Calculated properties

We ran DFT-r2SCAN on an O atom (bonded to 3 Ga; 3.38 Å from the defect) at an O vacancy (charge +2; the missing O was bonded to 3 Ga; nearest metals Ga at 1.9 Å, Ga at 2.8 Å, Ga at 2.9 Å, Ga at 3.1 Å and Ga at 3.6 Å) in non-crystalline Ga-Zn oxide of metal composition Ga:Zn = 5:1 (remark: such values missed their lab check; a learned potential made the glass; includes a lasting rearrangement of the glass) and found that its ¹⁷O quadrupole coupling constant (C_Q) is 5.57 MHz and its quadrupolar asymmetry is 0.26.